CH3CH(CH3)OH adsorbed on Mo(110) precovered with 1.7 PhEt per nm², 1.75 nm² cell, PhEt: ethylbenzene by optB88-vdW//rev-vdW-DF2 (remark: the same calculation in rev-vdW-DF2 missed its lab check on clean surfaces; the search may have missed a lower arrangement of the layer; the clean surface's cell may differ in width) → change in adsorption energy relative to the clean surface (positive = weaker binding) 0.14 eV
atomic O adsorbed on Ru(0001) precovered with 1.3 dmbd per nm², 1.59 nm² cell, dmbd: 2,3-dimethylbutadiene by RPBE//rev-vdW-DF2 (remark: the same calculation in rev-vdW-DF2 missed its lab check on clean surfaces; the clean surface's cell may differ in width) → change in adsorption energy relative to the clean surface (positive = weaker binding) -0.07 eV